Simulation summary

Within LDA, Ta$_{2}$O$_{5}$ (tantalum oxide) (Cm, no. 8) (+2.25% shear deformation between [001] and [010]) is found to have a reciprocal of the direction-averaged inverse hole effective mass of 2.237 m_e, a strain energy of 1.312 meV atom⁻¹ and a stress in shear of 1.496 GPa.

Within PET-OMat-S (machine-learned potential), Ba2MnFeO6 (P4/mmm) (+3% biaxial strain in the (001) plane) is found to have a volume per atom of 14 Å³/atom.